First-principles data

crystal, space group, system, theory, orientationally averaged effective hole mass (harmonic average) [m_0], E_strain [meV/atom], uniaxial stress σ (positive in tension) [GPa]
InAl2Sb3, P1, +4.5% uniaxial strain along [001], r2SCAN, 0.134, 14.96, 3.378